With HSE06, we obtain for C$_{14}$H$_{10}$BrF$_3$O$_4$ in P$\bar{1}$, no. 2 a computed least direct gap of 3.57 eV and a computed band gap with spin-orbit coupling of 3.56 eV.

With HSE06, we obtain for AgBi2Se3F in P21/m a computed least direct gap of 1.46 eV, a computed band gap with spin-orbit coupling of 0.61 eV and a computed least direct gap with spin-orbit coupling of 0.84 eV.

Calculations on C$_{16}$H$_{18}$NO$_3$P in P$\bar{1}$, no. 2 with HSE06 yield a computed least direct gap of 5.12 eV and a computed band gap with spin-orbit coupling of 5.12 eV.

With HSE06, we obtain for Cs5Au4Br in Immm a computed least direct gap of 2.83 eV, a computed band gap with spin-orbit coupling of 2.77 eV and a computed least direct gap with spin-orbit coupling of 2.79 eV.

With r2SCAN+U, we obtain for CsCeCu2Cl8 in C2/m a computed least direct gap of 0.16 eV.

With r2SCAN+rVV10, we obtain for LaSBr in P21/c a computed least direct gap of 3.07 eV.

With r²SCAN, we obtain for Cu$_2$AgHS$_2$O$_{10}$ in C2/m, no. 12 a computed least direct gap of 0.70 eV.

With HSE06, we obtain for C5H4BrNO in Pna21 a computed least direct gap of 4.46 eV and a computed band gap with spin-orbit coupling of 4.45 eV.